Calculated properties

| Formula | Symmetry | Case | Method | Remark | Result |
|---|---|---|---|---|---|
| polar orthorhombic HfO₂ | Pca2₁ | Sr(Hf), charge -1, spin 1/2, about C1 symmetry, nucleus: O with 1 O at 2.07 Å and 4 Hf at 2.18 to 2.32 Å, 2.07 Å from the atom with the most spin | hybrid DFT (HSE06) | this charge is never the stable one; the electron may be partly the host's own | a_iso(¹⁷O) -75.6 MHz; electron–nuclear dipolar coupling constant T for ¹⁷O (A∥ = A_iso + 2T) -58.5 MHz; ¹⁷O quadrupolar coupling constant CQ -5.46 MHz; asymmetry parameter η 0.30; spin density integrated over the atom's Voronoi cell 0.353 electrons; s contribution to the site's PAW-sphere spin magnetisation 0.011 electrons |
| rocksalt MgO | - | Pd(Mg), charge +1, spin 1/2, about D4h symmetry, nucleus: O with 5 Mg at 2.05 to 2.11 Å and 1 Pd at 2.21 Å, 2.21 Å from the atom with the most spin, mean of 2 alike | r2SCAN on HSE06 geometries | in a test radical the isotropic part was over 25% off the all-electron value | a_iso(¹⁷O) -80.5 MHz; electron–nuclear dipolar coupling constant T for ¹⁷O (A∥ = A_iso + 2T) -25.9 MHz |
| θ-Al2O3 | C2/m | F on O's site next to N on O's site, charge +1, spin 1/2, on the O site with 3 Al at a mean 1.83 Å and the O site with 3 Al at a mean 1.79 Å, about C1 symmetry, nucleus: O with 3 Al at 1.76 to 1.89 Å, 2.72 Å from the atom with the most spin | r2SCAN on HSE06 geometries | in a test radical the isotropic part was over 25% off the all-electron value | a_iso(¹⁷O) -2.65 MHz; electron–nuclear dipolar coupling constant T for ¹⁷O (A∥ = A_iso + 2T) -3.20 MHz |
| tetragonal SrTiO₃ | - | Os(Ti), charge -1, spin 1/2, about C4h symmetry, nucleus: O with 1 Ti at 1.90 Å, 1 Os at 1.99 Å and 2 Sr at 2.70 Å, 1.99 Å from the atom with the most spin, mean of 4 alike | PBEsol on HSE06 geometries | some of the distortion may be the host's own | a_iso(¹⁷O) 0.38 MHz; electron–nuclear dipolar coupling constant T for ¹⁷O (A∥ = A_iso + 2T) -7.70 MHz; ¹⁷O quadrupolar coupling constant CQ -2.92 MHz; spin density integrated over the atom's Voronoi cell 0.066 electrons |